DFT results

compound; symmetry; system; functional; remark; surface formation energy [J m⁻²]; measured
Rb2LiCrI6; P-3m1; (10-10) surface, 13.6 Å film; HSE06 hybrid DFT; -; 0.06; -
C3SiTiW(11-20) surface; P3m1; film thickness 7.9 Å; DFT (PBEsol); -; 2.07; -
As2Na5Rb(010) surface; Immm; film thickness 13.4 Å; MACE-MPA-0 (machine-learned potential); -; 0.22; -
Au4Pd3Y(100) surface; Immm; film thickness 9.9 Å; HSE06 hybrid DFT; doubtful: it includes the strain energy of another functional's geometry; 1.28; -
Cu2GeS2Se(010) surface; Imm2; film thickness 11.2 Å; SevenNet-0 (machine-learned potential); -; 0.27; -
AuC2SV4(11-20) surface; P-6m2; film thickness 6.0 Å; r2SCAN+D3(BJ)-ATM; -; 2.53; -
Ba6IrPt(11-20) surface; R-3; film thickness 11.4 Å; DFT (PBEsol); -; 0.50; -
palladium(311) surface; -; film thickness 3.5 Å; r2SCAN meta-GGA; -; 1.75; Pd (fcc, Fm-3m): mean surface energy = 2.1 J/m²
HfNi3Zn2; P-3m1; (10-10) surface, 10.8 Å film; DFT (PBEsol); -; 2.10; -
Ca2Rh2Sb; C2/c; (010) surface, 11.3 Å film; HISS; doubtful: it includes the strain energy of another functional's geometry; 1.14; -
AuPSr(100) surface; I-4m2; film thickness 8.6 Å; DFT (PBEsol); -; 0.98; -
AlRu5Ti4(101) surface; P4/mmm; film thickness 11.9 Å; r2SCAN meta-GGA; -; 3.11; -
Au4PtY5(110) surface; P4/mmm; film thickness 7.5 Å; DFT (PBEsol); -; 1.14; -
YAsO; Imm2; (100) surface, 5.9 Å film; DFT-LDA; doubtful: the cell's symmetry or starting geometry may have kept it from a lower structure; 1.26; -
Rh4Sc3Zn(10-10) surface; R-3m; film thickness 6.4 Å; AM05; doubtful: it includes the strain energy of another functional's geometry; 2.19; -
Mg3SSe2(010) surface; Immm; film thickness 10.7 Å; DFT (PBEsol); -; 0.42; -